DFT results

B2GP-PLYP-D3(BJ)//ωB97X-D3(BJ) predicts that the gas-phase dissociation Si(NH2)(OMe)2 → Si(OMe)2 + NH2 (remark: not checked against measurements) has a BDE at 0 K of 2.44 eV.

HSE06 ΔSCF on r²SCAN+rVV10 geometries gives a C atom (in a molecule with no bond to the surface; bonded to 3 C) of intact adsorbed benzaldehyde on amorphous SiO2 with 4.1 Si-CH3 per nm² (coverage 0.69 per nm²) (remark: not checked against measurements; one small patch, and a learned potential made the glass; at best metastable, as a reacted form is lower) a core-level C 1s binding-energy shift (relative to C bonded to 3 C in gaseous benzaldehyde) of -1.09 eV.

HSE06 on r²SCAN geometries predicts that an O atom (bonded to 1 In and 2 Zn; to 1 In and 3 Zn without the defect; 2.49 Å from the defect) at an O vacancy holding one H (charge +1; as H on metal; the missing O was bonded to 1 Ga and 3 Zn; nearest metals Ga at 1.7 Å, Zn at 1.9 Å, Zn at 2.5 Å, Zn at 2.6 Å and Zn at 3.2 Å) in a-InGaZnO (In:Ga:Zn = 1:1:4) (remark: such values missed their lab check; a learned potential made the glass; includes a lasting rearrangement of the glass) has a C_Q (e²qQ/h) of ¹⁷O of 5.01 MHz.

ωB97X-D3(BJ) predicts that the SiCl4 + Al(C2H5)3 → SiCl3CH2CH3 + Al(C2H5)2Cl TS (ligand exchange, gas phase) (singlet path) has a breaking silicon–chlorine bond distance of 2.14 angstrom, a bond order (Mayer) of the Si–Cl bond undergoing cleavage of 0.90, a breaking aluminum–carbon bond distance of 2.05 angstrom, a bond order (Mayer) of the Al–C bond undergoing cleavage of 0.68, a length of the forming Si–C bond of 2.42 angstrom and a forming-bond Si-C Mayer BO of 0.44.

RPBE//rev-vdW-DF2 gives the reaction CH3* → CH2* + H* on Al/Ni-terminated NiAl(110) precovered with 8.5 CH3 per nm² (0.94 nm² cell) (remark: not checked against measurements; the layer rearranges into a higher form than its reference, and a lower one may exist) a reaction energy relative to isolated adsorbed species, without coadsorbate interactions of 0.33 eV.

r²SCAN molecular dynamics gives one impact of a neutral 5 eV H atom on single-layer MoS2 (incident along the normal, on a line that passes 1.44 Å from S at the top and 1.89 Å from S at the top, slab at 0 K) (remark: not checked against measurements; one trajectory, not a mean) a number of slab bonds that remain broken of 0.00.

r²SCAN ΔSCF on HSE06 geometries predicts that an O atom (bonded to 2 Si at 1.62 to 1.64 Å with an angle of 141°; 3.0 Å into the amorphous SiO2 from the Si/SiO2 interface at the channel's lower face) in a stack of La-doped HfO2/SiO2 on Si(001) (remark: atoms' shifts narrowly missed their lab check; one small model of the interface) has an O 1s binding energy minus its mean inside the amorphous SiO2 on the top side of the channel of -0.05 eV.

harmonic transition-state theory on optB88-vdW//rev-vdW-DF2 predicts that the reaction Sc(acac)2* → Sc(CH3C(O)CHC(CH2)O)(acac)* + H* on Al/Sc-terminated Al3Sc(111) (acac: acetylacetonate) (remark: the same calculation in rev-vdW-DF2 missed its lab check on barriers) has a log10 of the forward rate coefficient in s⁻¹ at 200 °C of 8.0, a log10 of the forward rate coefficient in s⁻¹ at 300 °C of 9.0, a log10 of the forward rate coefficient in s⁻¹ at 400 °C of 9.6 and a log10 k_b (s⁻¹ per site, unit coverages) at 300 °C of 6.0.